{"compound": "bare monoclinic HfO2(001)", "system": "surface Hf atom (bonded to 5 O; 0.9 Å below the surface's top heavy atom; one of 4 alike)", "method": "HSE06 ΔSCF on r2SCAN+rVV10 geometries", "remark": "its lab check passed, but had no case like this; the surface is metastable, as it has a lower form; its calibration, in a metal, may not carry over; less sure for a transition metal in a compound", "Hf 4f7/2 ionization potential (IP, relative to vacuum, aligned to one experimental line) [eV]": 22.15}
{"compound": "β-Si₃N₄(101̄0) (4.5 NH₂/nm², 4.5 NH/nm²)", "system": "Hf atom (in C6H18HfN3; bonded to 3 N, and to 2 N of the surface) of the adsorbed product of the step N-H* + Hf(NMe2)4 → N-Hf(NMe2)3* + HNMe2, adsorption density 0.76 nm⁻²", "method": "PBEsol ΔSCF on r2SCAN+rVV10 geometries", "remark": "its lab check passed, but had no case like this; its calibration, in a metal, may not carry over; the product may have lower forms; less sure for a transition metal in a compound", "E_B(Hf 4f7/2) (adsorbate-free surface E_vac = 0, calibrated to one experimental line) [eV]": 18.94}
{"compound": "OH-terminated α-cristobalite SiO₂(101) bearing 4.9 single Si–OH groups per square nanometer", "system": "Hf atom (in C8H14HfNO; bonded to O, N and 5 C, and to O of the surface) of the adsorbed product of the step O-Hf(C5H5)(NMe2)2* + MeOH → O-Hf(C5H5)(NMe2)(OMe)* + HNMe2 (earlier: HfCp(NMe2)3 binds at O-H and loses NMe2 as HNMe2), adsorption density 0.61 nm⁻²", "method": "PBEsol ΔSCF on r2SCAN+rVV10 geometries", "remark": "its lab check passed, but had no case like this; its calibration, in a metal, may not carry over; the product may have lower forms; less sure for a transition metal in a compound", "E_B(Hf 4f7/2) (adsorbate-free surface E_vac = 0, calibrated to one experimental line) [eV]": 21.23}